Computed values

crystal	space group	system	theory	Hill shear modulus [GPa]	polycrystalline Young's modulus (Hill) [GPa]	second-order elastic constant C$_{11}$ [GPa]	second-order elastic constant C$_{12}$ [GPa]	second-order elastic constant C$_{13}$ [GPa]	second-order elastic constant C$_{33}$ [GPa]
Co$_3$ZrTi$_2$	P4/mmm	-	MACE-MPA-0 (machine-learned potential)	44.35	121.2	211.6	121.8	109.5	258.3
YRu2Hg3	P6/mmm	on the lattice of YRu2Zn3	PET-OMat-S (machine-learned potential)	86.56	237.4	368.6	256.4	254.1	549.4